{"formula": "Nb6MoCr", "sg": "I4/mmm", "case": "(100) surface, 9.0 Å film", "xc": "HSE06", "computed electronic band gap [eV]": 0.00}
{"formula": "(11-20)-oriented rhombohedral La2ZnPtO6 surface", "sg": "No. 148", "case": "film thickness 8.5 Å", "xc": "HISS+SOC", "computed electronic band gap [eV]": 2.94}
{"formula": "(10-10)-oriented rhombohedral RhTeS2 surface", "sg": "No. 166", "case": "film thickness 10.2 Å", "xc": "HSE06", "computed electronic band gap [eV]": 0.00}
{"formula": "RhCo", "case": "(110) film, about 9 Å thick ({100} on the underlying cubic axes), with Ni for the outermost Co", "xc": "HISS", "computed electronic band gap [eV]": 0.00}
{"formula": "monoclinic Zr3TiSe2Te6", "sg": "No. 10", "xc": "MVS", "computed electronic band gap [eV]": 0.00}
{"formula": "Ta3Al", "case": "(010) slab, thickness ≈ 10 Å, indices referred to the ordered cell", "xc": "HSE06", "computed electronic band gap [eV]": 0.00}
{"formula": "orthorhombic Y4CoNi2Ga", "sg": "No. 25", "xc": "PBEsol", "computed electronic band gap [eV]": 0.00}
{"formula": "Zr2FeIn", "case": "(110) slab, thickness ≈ 9 Å, indices referred to the ordered cell, Sn substituted for the outermost In", "xc": "r²SCAN", "computed electronic band gap [eV]": 0.00}
{"formula": "monoclinic ordered Hf0.5Zr0.5S2", "sg": "No. 12", "case": "free-standing 2D crystal, 1 monolayer", "xc": "HSE06+D3", "computed electronic band gap [eV]": 2.03}
{"formula": "Ti6SnSb2", "sg": "P-62m", "xc": "LDA", "computed electronic band gap [eV]": 0.00}
{"formula": "monoclinic In3Bi2SbS6", "sg": "No. 8", "xc": "r²SCAN+rVV10", "computed electronic band gap [eV]": 1.06}
{"formula": "(001)-oriented tetragonal TaPd2 surface", "sg": "No. 139", "case": "film thickness 16.7 Å", "xc": "HSEsol", "computed electronic band gap [eV]": 0.00}
{"formula": "monoclinic Pd7Sn8", "sg": "No. 10", "xc": "r²SCAN", "computed electronic band gap [eV]": 0.00}
{"formula": "2H-WSe2", "sg": "No. 194", "experimental value": "band gap 1.22 eV (indirect)", "xc": "SCAN", "computed electronic band gap [eV]": 1.14}
{"formula": "(100)-oriented tetragonal MgGa2Al2 surface", "sg": "No. 139", "case": "film thickness 4.1 Å", "xc": "PBEsol+D3(BJ)", "computed electronic band gap [eV]": 0.00}
{"formula": "YZnNiGe2", "sg": "I-4m2", "case": "(100) surface, 6.0 Å film", "xc": "PBEsol", "computed electronic band gap [eV]": 0.00}